DFT results

(110)-oriented YAg2Al surface [Fm-3m, No. 225], d_slab = 4.8 Å by PBEsol → electron work function 3.5 eV
(110)-oriented NbW3Mo2 surface [Imma, No. 74], d_slab = 6.1 Å by r2SCAN → electron work function 3.9 eV
NbWS2Se2 [C2/m, No. 12], ultrathin sheet, 2-layer slab by HSE06+D3(BJ) → electron work function 5.8 eV
(10-10)-oriented ScPtNiGa surface [P6_3mc, No. 186], d_slab = 10.8 Å by optPBE-vdW → electron work function 4.0 eV
(11-20)-oriented LaPd2Ga surface [P6_3/mmc, No. 194], d_slab = 11.0 Å by r2SCAN+SOC → electron work function 3.5 eV
(10-10)-oriented Hf6AlAs2 surface [P-62m, No. 189], d_slab = 18.8 Å by PBEsol → electron work function 3.8 eV
(001)-oriented ScIrAl2 surface [Cmcm, No. 63], d_slab = 3.5 Å by TM → electron work function 3.6 eV
(100)-oriented YScSb surface [P4/nmm, No. 129], d_slab = 8.6 Å by MS-PBEl → electron work function 3.4 eV
LaCuAuGe2 [I-4m2], (100) surface, 6.4 Å film by PBEsol → electron work function 4.0 eV
ZrPdNiSn [F-43m], (110) surface, 4.5 Å film by LDA → electron work function 4.4 eV
MgY6Ru5 [Immm], (001) surface, 14.4 Å film by PBEsol → electron work function 3.5 eV
(100)-oriented PtZn3 surface [Pmmn, No. 59], d_slab = 6.5 Å by PBEsol (remark: doubtful) → electron work function 4.8 eV
(001)-oriented Nb6Mo5Ru surface [Immm, No. 71], d_slab = 20.3 Å by HSE06 → electron work function 4.6 eV
(100)-oriented ZrInTe surface [I4/mmm, No. 139], d_slab = 4.0 Å by HSE12s → electron work function 4.2 eV
(10-10)-oriented Mg5Cu surface [P-62m, No. 189], d_slab = 9.2 Å by PBEsol → electron work function 3.5 eV
(100)-oriented Zr2ZnN surface [Cmcm, No. 63], d_slab = 4.9 Å by HISS → electron work function 3.3 eV
Co2Pt2NiAl, thin (010)-oriented layer, thickness: approx. 7 Å, indexing: ordered cell, substitution: Fe for outermost Al by PBEsol → electron work function 5.0 eV
Zr2NbIn, thin (110)-oriented layer, thickness ~12 Å, Al replacing the outermost In atoms by rev-vdW-DF2 → electron work function 4.4 eV
(100)-oriented W6Mo surface [Fmmm, No. 69], d_slab = 7.9 Å by r2SCAN → electron work function 4.3 eV
(11-20)-oriented ZrTi2Pt3Si3 surface [P3m1, No. 156], d_slab = 6.3 Å by r2SCAN → electron work function 4.1 eV
YAg2In [Fm-3m], (110) surface, 4.9 Å film by MS-PBEl → electron work function 3.6 eV
(10-10)-oriented Sr2NiCu surface [P6_3/mmc, No. 194], d_slab = 3.6 Å by r2SCAN → electron work function 3.2 eV
(10-11)-oriented NiCu2Sn4 surface [R-3m, No. 166], d_slab = 10.8 Å by HSE12s → electron work function 4.4 eV
(110)-oriented Sr5Au4Ge surface [P4/mmm, No. 123], d_slab = 10.6 Å by HSE06 → electron work function 2.7 eV
(10-10)-oriented Ca3IrAl3Si2 surface [P-62m, No. 189], d_slab = 11.8 Å by rev-vdW-DF2 → electron work function 3.0 eV
(100)-oriented Mg4Zr5 surface [I4/mmm, No. 139], d_slab = 9.4 Å by vdW-DF3-opt1 → electron work function 3.6 eV
(111)-oriented cubic TiH2 surface, d_slab = 10.1 Å by PBEsol → electron work function 4.3 eV
(110)-oriented Zr4CN3 surface [P4/mmm, No. 123], d_slab = 6.9 Å by LDA → electron work function 3.0 eV
TiRuRhZn, thin (110)-oriented layer, thickness ≈ 9 Å by HISS+SOC → electron work function 4.6 eV
(10-10)-oriented Sc3PdAl3Si2 surface [P-62m, No. 189], d_slab = 17.1 Å by HSE06 → electron work function 3.3 eV
(10-10)-oriented Y3Sb2S surface [P-3m1, No. 164], d_slab = 3.6 Å by HSE06 → electron work function 4.2 eV
(010)-oriented PtNiCu3 surface [Imm2, No. 44], d_slab = 5.3 Å by HSE06 (remark: doubtful) → electron work function 4.7 eV